formula	space group	system	functional	r2SCAN superconducting transition temperature at a doping of 0.1 holes per atom [K]	anisotropic T<sub>c</sub> at a doping of 0.1 holes per atom (r2SCAN) [K]	r2SCAN electron-phonon coupling constant λ at a doping of 0.1 holes per atom	r2SCAN logarithmically averaged phonon energy ħω_log at a doping of 0.1 holes per atom [meV]
monoclinic diarsenic triselenide (As<sub>2</sub>Se<sub>3</sub>)	P2<sub>1</sub>	carriers: holes, per-atom: 0.1	r2SCAN	7.3	7.7	1.33	5.9
tetragonal Al<sub>2</sub>GeTe	I-42d	carriers: holes, per-atom: 0.1	r2SCAN	2.6	2.6	0.60	12.0
trigonal Mg<sub>2</sub>GeS<sub>3</sub>	P-3m1	carriers: holes, per-atom: 0.1	r2SCAN	17.6	17.9	1.33	14.2
hexagonal Sr<sub>3</sub>Mg<sub>6</sub>Si<sub>5</sub>	P6<sub>3</sub>/m	carriers: holes, per-atom: 0.1	r2SCAN	9.8	10.2	1.34	8.0
monoclinic TeSe<sub>2</sub>	C2	carriers: holes, per-atom: 0.1	r2SCAN	1.2	1.3	0.53	7.8
pyrite-type platinum diarsenide	-	carriers: holes, per-atom: 0.1	r2SCAN	0.8	0.8	0.40	18.6
trigonal TeSe<sub>3</sub>	P3<sub>1</sub>21	carriers: holes, per-atom: 0.1	r2SCAN	3.0	3.0	0.79	6.0
cubic LiAgTe	F-43m	carriers: holes, per-atom: 0.1	r2SCAN	0.0	0.0	0.24	10.8
monoclinic As<sub>2</sub>TeS<sub>2</sub>	P2<sub>1</sub>	carriers: holes, per-atom: 0.1	r2SCAN	4.4	4.9	0.86	7.5
SrCa2H6	P-3m1	carriers: holes, per-atom: 0.1	r2SCAN	11.3	11.3	0.68	35.9
monoclinic Ca<sub>4</sub>SnTe<sub>5</sub>	C2/m	carriers: holes, per-atom: 0.1	r2SCAN	8.8	8.9	1.48	6.3
trigonal Se<sub>3</sub>S	P3<sub>1</sub>21	carriers: holes, per-atom: 0.1	r2SCAN	4.4	4.4	0.86	7.4
CsHg2NbMo2Te2Se4	Cm	carriers: holes, per-atom: 0.1	r2SCAN	8.4	8.8	0.91	12.4
trigonal MgSi<sub>4</sub>C<sub>4</sub>	P-3m1	carriers: holes, per-atom: 0.1	r2SCAN	0.8	0.9	0.35	41.3
orthorhombic BeAu<sub>2</sub>SiS<sub>4</sub>	I222	carriers: holes, per-atom: 0.1	r2SCAN	0.0	0.0	0.14	9.7
rhombohedral Ru<sub>4</sub>SnGe<sub>3</sub>	R3	carriers: holes, per-atom: 0.1	r2SCAN	0.0	0.0	0.19	17.4
hexagonal silicon mononitride (SiN)	P6<sub>3</sub>/mmc	carriers: holes, per-atom: 0.1	r2SCAN	19.3	20.2	0.94	26.3
NaCl-type magnesium telluride	-	carriers: holes, per-atom: 0.1	r2SCAN	0.9	0.9	0.47	9.8
Te3Se3	R3	carriers: holes, per-atom: 0.1	r2SCAN	12.7	12.8	2.18	5.9
orthorhombic MgCdP<sub>4</sub>	F222	carriers: holes, per-atom: 0.1	r2SCAN	6.4	6.9	0.78	13.6
trigonal Li<sub>2</sub>Be<sub>4</sub>CN<sub>2</sub>	P-3m1	carriers: holes, per-atom: 0.1	r2SCAN	2.1	2.2	0.38	66.8
BaAg2SiO4	I222	carriers: holes, per-atom: 0.1	r2SCAN	1.1	1.2	0.51	8.8
rhombohedral Na<sub>2</sub>InIrS<sub>4</sub>	R-3m	carriers: holes, per-atom: 0.1	r2SCAN	19.8	28.3	1.20	18.0
tetragonal Al<sub>2</sub>BiP	I-42d	carriers: holes, per-atom: 0.1	r2SCAN	12.8	13.0	1.32	10.2
rhombohedral Sr<sub>4</sub>HgCdSn<sub>2</sub>	R-3m	carriers: holes, per-atom: 0.1	r2SCAN	0.0	0.0	0.32	6.7
monoclinic RuAsSe	Pc	carriers: holes, per-atom: 0.1	r2SCAN	11.7	12.8	0.97	15.0
monoclinic InSi<sub>4</sub>P	C2	carriers: holes, per-atom: 0.1	r2SCAN	1.7	1.7	0.49	16.2
rocksalt yttrium(III) nitride	Fm-3m	carriers: holes, per-atom: 0.1	r2SCAN	0.0	0.0	0.25	34.4
cubic ThZr<sub>2</sub>N<sub>4</sub>	Fd-3m	carriers: holes, per-atom: 0.1	r2SCAN	0.5	0.5	0.35	30.4
Li2Ge2Te3	R-3m	carriers: holes, per-atom: 0.1	r2SCAN	6.5	6.7	1.09	7.0
cubic CdTe<sub>2</sub>	Pa-3	carriers: holes, per-atom: 0.1	r2SCAN	0.0	0.0	0.23	8.8
tetragonal CdSi<sub>7</sub>P<sub>2</sub>	I-4m2	carriers: holes, per-atom: 0.1	r2SCAN	0.0	0.0	0.14	20.8